First-principles data

cubic diamond (carbon), Li substitutional, charge 0, spin 3/2, about C3v symmetry, nucleus: C with 3 C at 1.49 Å and 1 Li at 1.78 Å, 2.93 Å from the atom with the most spin, mean of 3 alike / HSE06 / ¹³C isotropic hyperfine parameter a_iso: 35.3 MHz / ¹³C anisotropic hyperfine parameter b (A∥ = a + 2b): 18.0 MHz / ∫(ρ↑ − ρ↓) dV over the atom's Voronoi cell: 0.440 electrons / l = 0 projected spin population in the atom's PAW sphere: 0.024 electrons / p-orbital spin population in the atom's PAW sphere: 0.290 electrons
4H-silicon carbide, Mg-P pair (Mg_{Si}–P_{C}), 4H polytype, charge +2, spin 3/2, on the quasi-cubic site of C and the quasi-cubic site of Si, about C3v symmetry, nucleus: C with 3 Si at 1.85 to 1.89 Å and 1 Mg at 2.09 Å, with the most spin, mean of 3 alike / PBEsol on HSE06 geometries / ¹³C isotropic hyperfine parameter a_iso: 10.2 MHz / ¹³C anisotropic hyperfine parameter b (A∥ = a + 2b): 11.5 MHz / ∫(ρ↑ − ρ↓) dV over the atom's Voronoi cell: 0.394 electrons